Simulation summary

DFT (LDA) predicts that LaAgAl4Ge2 (space group R-3m) (remark: doubtful: it includes the strain energy of another functional's geometry) has an enthalpy of formation of -0.34 eV atom⁻¹.